Task: estimate the r2SCAN+rVV10 result for MoRuAl4(100) surface [Cmmm, No. 65] (thickness t = 6.8 Å) (remark: doubtful: it includes the strain energy of another functional's geometry).
Answer: surface energy σ 1.88 J/m2

Q: What does DFT-PBEsol give for the (311) surface of CoCu2 [Fm-3m] (4.9 Å film)?
A: The surface energy σ is 0.47 J/m2.

Task: estimate the EAM (force field) result for fcc ruthenium(001) surface (thickness t = 15.2 Å).
Answer: surface energy σ 2.87 J/m2

Q: What does MS2 give for hcp aluminum(10-10) surface (thickness t = 9.8 Å) (remark: doubtful: it includes the strain energy of another functional's geometry)?
A: The surface energy σ is 0.98 J/m2.
As measured, Al (fcc, Fm-3m) has a mean surface energy of 1.169 J/m² (polycrystal, ultrasonic measurement).

Q: What does SevenNet-0 (machine-learned potential) give for corundum-type titanium(III) oxide(0001) surface (thickness t = 4.6 Å)?
A: The surface energy σ is 0.98 J/m2.

Task: estimate the DFT-PBE result for HfRuTiN3(010) surface [Imm2, No. 44] (thickness t = 8.3 Å) (remark: doubtful: it includes the strain energy of another functional's geometry).
Answer: surface energy σ 1.11 J/m2

Q: What does AM05 give for NiCuAl(010) surface [Imm2, No. 44] (thickness t = 8.3 Å) (remark: doubtful: it includes the strain energy of another functional's geometry)?
A: The surface energy σ is 2.31 J/m2.

Task: estimate the DFT-PBE result for AlSc2N3(001) surface [Immm, No. 71] (thickness t = 4.6 Å).
Answer: surface energy σ 2.91 J/m2

Task: estimate the r2SCAN+rVV10 result for the (110) surface of beta-HgS [F-43m] (8.3 Å film) (remark: doubtful: it includes the strain energy of another functional's geometry).
Answer: surface energy σ 0.32 J/m2

Task: estimate the DFT (LDA) result for the (11-20) surface of NaSnN [P63mc] (6.6 Å film) (remark: doubtful: it includes the strain energy of another functional's geometry).
Answer: surface energy σ 0.93 J/m2

Q: What does r2SCAN+D3(BJ) give for α-cristobalite silica(001) surface [P4_12_12, No. 92] (thickness t = 5.2 Å) (remark: doubtful: it includes the strain energy of another functional's geometry)?
A: The surface energy σ is 2.28 J/m2.
When SiO2 (amorphous) is measured, the mean surface energy is 0.27 J/m² (surface enthalpy).

Task: estimate the DFT-PBEsol result for LiAg2Ga(110) surface [Fm-3m, No. 225] (thickness t = 9.0 Å) (remark: doubtful: it includes the strain energy of another functional's geometry).
Answer: surface energy σ 0.93 J/m2

Q: What does PBE+D3(BJ) give for ordered In0.8Ga0.2P(11-20) surface [R3m, No. 160] (thickness t = 4.2 Å) (remark: doubtful: it includes the strain energy of another functional's geometry)?
A: The surface energy σ is 0.67 J/m2.

Task: estimate the DFT-PBE result for ordered Sc0.6In0.4N(010) surface [Immm, No. 71] (thickness t = 9.1 Å) (remark: doubtful: it includes the strain energy of another functional's geometry).
Answer: surface energy σ 0.86 J/m2

Task: estimate the DFT-PBEsol result for ordered Cd0.5Zn0.5O(11-20) surface [P3m1, No. 156] (thickness t = 10.1 Å).
Answer: surface energy σ 0.73 J/m2

Task: estimate the DFT-PBE result for BaPSe3(010) surface [P2_1/c, No. 14] (thickness t = 8.1 Å).
Answer: surface energy σ 0.36 J/m2

Q: What does DFT-PBEsol give for the (11-20) surface of Sr2N [R-3m] (7.6 Å film)?
A: The surface energy σ is 0.58 J/m2.

Task: estimate the DFT-PBEsol result for the (0001) surface of W4Mo [R-3m] (9.1 Å film).
Answer: surface energy σ 3.89 J/m2

Task: estimate the DFT-PBEsol result for Si2C3(001) surface [C2/m, No. 12] (thickness t = 4.2 Å).
Answer: surface energy σ 2.14 J/m2

Task: estimate the PET-OMat-S (machine-learned potential) result for the (110) surface of In [Im-3m] (10.8 Å film).
Answer: surface energy σ 0.27 J/m2
In experiments on In (I4/mmm), the mean surface energy is 0.63 J/m² (generally measured just below melting point).

Q: What does DFT-PBE give for ordered Sn0.5Si0.5O2(010) surface [Cmmm, No. 65] (thickness t = 9.8 Å)?
A: The surface energy σ is 1.15 J/m2.

Task: estimate the DFT-PBE result for the (001) surface of FeSb2 [Pnnm] (8.3 Å film).
Answer: surface energy σ 0.96 J/m2

Task: estimate the PET-OMat-S (machine-learned potential) result for the (11-20) surface of MgNiO2 [R-3m] (8.9 Å film).
Answer: surface energy σ 2.07 J/m2

Q: What does PET-OMAD-S+D3(BJ) (machine-learned potential) give for a (0001) slab of rhodium(III) sulfide (Rh2S3) [R-3c, No. 167] (thickness t = 7.9 Å)?
A: The surface energy σ is 1.80 J/m2.